DFT results

- CaTi2Ta4N10 (Cm), compare: mixture: RPBE V0 (RPBE) 12.55 A^3/atom, E_form (GGA-RPBE) -1.009 eV per atom
- InSnI₄ (P1), compare: mixture: RPBE V0 (RPBE) 68.89 A^3/atom, E_form (GGA-RPBE) -0.549 eV per atom
- Pa₂Ni₉P (Immm), compare: mixture: RPBE V0 (RPBE) 13.71 A^3/atom, E_form (GGA-RPBE) -0.507 eV per atom
- Zr₄Mn₃Fe₃Co₂ (P-6m2), compare: elements: RPBE V0 (RPBE) 15.06 A^3/atom, E_form (GGA-RPBE) -0.238 eV per atom, maximum atomic moment m_max at the RPBE level 2.18 Bohr magnetons